HSE06 (partly with r2SCAN force constants) + T-matrix and Boltzmann transport run on 4H-SiC (P63mc), Ir on C's site, 4H polytype, quasi-cubic (k) C site, charge +1, no free-carrier scattering, 1e20 defects/cm³ (remark: the same calculation in r2SCAN missed its lab check on dopants that give free carriers; the defect's scattering is probably a little low; from a small supercell, whose images affect the defect strongly) finished: mean phonon-defect scattering rate from the force-constant change alone (2 THz) = 0.15 ns⁻¹, mean phonon-defect scattering rate from the force-constant change alone (3 THz) = 1.3 ns⁻¹, mean phonon-defect scattering rate from the force-constant change alone (4 THz) = 120 ns⁻¹, mean phonon-defect scattering rate from the force-constant change alone (6 THz) = 150 ns⁻¹, mean phonon-defect scattering rate from the force-constant change alone (8 THz) = 110 ns⁻¹, mean phonon-defect scattering rate from the force-constant change alone (12 THz) = 100 ns⁻¹